DFT results

crystal  symmetry  method  result
NiAs-type PtSb  P63/mmc  linear response in PBEsol  electron-phonon mass enhancement parameter λ 0.59
CaIr3B2  P6/mmm  r2SCAN  mass density 13.32 g/cc; cohesive energy Ec 6.62 eV/atom; DOS at EF 0.16 per eV per atom
β-mercury diiodate  -  r2SCAN, for one domain at 0 K  absolute value of the piezoelectric charge constant d33 along the c axis 0.0 pC/N
hexagonal Pa14Ni8Cu42Al  #174  r2SCAN  mass density 11.02 g/cc; energy relative to competing phases 23 meV/atom; DOS at EF 0.59 per eV per atom
rhombohedral Cu2BrCl  #166  r2SCAN  total magnetic moment per atom 0.00 μ_B/atom
triclinic potassium peroxodisulfate (K2S2O8)  #2  HSE06  calculated E_gap 6.77 eV
tetragonal Li2TeCl6  #136  r2SCAN+rVV10  cell volume per atom 22.8 Å^3/atom
trigonal Li3F2  #164  r2SCAN+rVV10  total magnetic moment per atom 0.00 μ_B/atom
rhombohedral lithium hexafluoroarsenate(V) (LiAsF6)  #148  r2SCAN  high-frequency dielectric constant 1.99; lowest optical phonon frequency 105 1/cm; top of the phonon spectrum at Γ with the LO–TO correction applied 753 1/cm; in-phase vibration frequency of Li and its periodic replicas 323 1/cm
NbP2H  P63/mmc  r2SCAN+rVV10  mass density 4.72 g/cc; cohesive energy Ec 4.52 eV/atom
cubic HfWTc2  #225  r2SCAN  r2SCAN square-wire resistivity ρ (w = 8 nm, T = 300 K) 34.7 uOhm cm
cubic KMo2O6  #225  r2SCAN  cell volume per atom 12.7 Å^3/atom